Computed values

At the r²SCAN level, tetragonal K2LiScBr6 (P4/mbm) shows a m_h* (harmonic average over directions) of 1.084 m0, an optical transition energy (median) of 8.344 eV and a configurational energy (I4/m ordering taken as zero) of 49.72 meV per atom.

At the GGA-PBEsol level, In2O3 (Cmcm) shows a m_h* (harmonic average over directions) of 2.581 m0.

At the r²SCAN level, monoclinic Mg3AsCl3 (Pm) (remark: doubtful) shows a m_h* (harmonic average over directions) of 0.568 m0.

According to BEEF-vdW, CuAg3Hg2Si2S8 (P1) (at 1 GPa) has a m_h* (harmonic average over directions) of 0.723 m0.

According to vdW-DF, RuO4 (C2/c) (-1% biaxial strain in the (100) plane) (remark: doubtful) has a m_h* (harmonic average over directions) of 2.503 m0.

At the r2SCAN+D4 level, monoclinic As2OS2 (C2/m) (remark: doubtful) shows a m_h* (harmonic average over directions) of 1.033 m0.

At the GGA-PBEsol level, monoclinic BaHfSb2O8 (C2/m) (+0.75% equibiaxial strain in (001)) (remark: doubtful) shows a m_h* (harmonic average over directions) of 3.357 m0.

According to r2SCAN+D3(BJ)-ATM, triclinic C16H4Cl4N4 (P-1) (remark: doubtful) has a m_h* (harmonic average over directions) of 1.391 m0.

According to HLE17, RbAlP (C2/m) has a m_h* (harmonic average over directions) of 0.612 m0.

At the r²SCAN level, chalcopyrite CuAlSe2 (I-42d) (-0.5% uniaxial strain along [001]) shows a m_h* (harmonic average over directions) of 0.490 m0, an elastic strain energy of 0.102 meV per atom and a uniaxial stress (+ tensile, − compressive) of -0.272 GPa.

According to GGA-PBEsol, NaCu2VS4 (P-42m) (remark: doubtful) has a m_h* (harmonic average over directions) of 0.792 m0.

According to vdW-DF, Zr3SiO8 (I-42m) has a m_h* (harmonic average over directions) of 2.304 m0.

According to GGA-PBEsol, tetragonal NaBiSn2O6 (P4/mmm) (remark: doubtful) has a m_h* (harmonic average over directions) of 1.570 m0.

At the r²SCAN level, YCu2BiO2Se2 (Cmm2) (Cmm2 order) (remark: doubtful) shows a m_h* (harmonic average over directions) of 1.138 m0.

According to HSE, cubic perovskite LiTaO3 (remark: doubtful) has a m_h* (harmonic average over directions) of 1.585 m0.

According to vdW-DF2, triclinic KPH (P1) ([100] axis strained uniaxially by -1.5%) (remark: doubtful) has a m_h* (harmonic average over directions) of 1.668 m0.

According to rev-vdW-DF2, orthorhombic ordered Sn0.5Ge0.5Se (Pmn21) ([100] axis strained uniaxially by +1%) has a m_h* (harmonic average over directions) of 0.224 m0, an elastic strain energy of 0.371 meV per atom and a uniaxial stress (+ tensile, − compressive) of 0.486 GPa.

According to rev-vdW-DF2, monoclinic Sr2ZnO2Cl2 (C2/m) (remark: doubtful) has a m_h* (harmonic average over directions) of 2.328 m0.

At the r2SCAN+D3(BJ) level, triclinic ordered ZrPtS3Te0.5Se0.5 (P1) shows a m_h* (harmonic average over directions) of 0.597 m0.

At the MS1 level, Ti2Au2AlTl (P-4m2) shows a m_h* (harmonic average over directions) of 0.967 m0.

According to TASK, orthorhombic GeH3Cl (Cmc21) (remark: doubtful) has a m_h* (harmonic average over directions) of 1.782 m0.

At the LDA level, tetragonal Sc2VAsO8 (I-4) (remark: doubtful) shows a m_h* (harmonic average over directions) of 2.457 m0.

At the LAK level, monoclinic ordered Sn0.25Ge0.25Si0.5O2 (Pm) shows a m_h* (harmonic average over directions) of 1.414 m0.

According to r2SCAN+D3(BJ), tetragonal C5H5NO (P41212) (under 2 GPa pressure) has a m_h* (harmonic average over directions) of 2.843 m0.

According to r²SCAN, monoclinic C6H2Cl2O4 (P21/c) (+1% equibiaxial strain in (001)) has a m_h* (harmonic average over directions) of 3.264 m0.

According to BEEF-vdW, tetragonal MgAg2HfSe4 (I-4) has a m_h* (harmonic average over directions) of 1.222 m0, a Hill shear modulus of 10.22 GPa, an aggregate Young's modulus Y (VRH) of 28.30 GPa, a c11 of 50.37 GPa and a c12 of 34.66 GPa.

At the GGA-PBEsol level, hexagonal Li2Ba2AsBi (P-6m2) shows a m_h* (harmonic average over directions) of 0.225 m0, a Hill shear modulus of 24.99 GPa, an aggregate Young's modulus Y (VRH) of 60.19 GPa, a c11 of 72.09 GPa and a c12 of 16.36 GPa.

At the GLLB-SC level, ilmenite-type CaSnO3 (remark: doubtful) shows a m_h* (harmonic average over directions) of 2.714 m0.

At the TASK level, monoclinic Se (P21) (remark: doubtful) shows a m_h* (harmonic average over directions) of 0.535 m0. When Se (trigonal, P3121) is measured, the hole mass is 1.4 m_e (density-of-states).

At the r²SCAN level, monoclinic Cd3Zn3S2Se4 (Pm) (+0.8% equibiaxial strain in (001)) shows a m_h* (harmonic average over directions) of 0.340 m0, an elastic strain energy of 0.894 meV per atom and a mean in-plane stress σ_∥ (positive = tensile) of 0.849 GPa.

At the GGA-PBEsol level, Cu2InAlO4 (P2/m) shows a m_h* (harmonic average over directions) of 1.147 m0, a Hill shear modulus of 54.75 GPa, an aggregate Young's modulus Y (VRH) of 147.0 GPa, a ν_H of 0.342 and a longitudinal sound speed in the polycrystalline material of 6.231 km/s.

According to r2SCAN+D3(BJ), monoclinic AlBiO3 (C2/m) has a m_h* (harmonic average over directions) of 1.762 m0.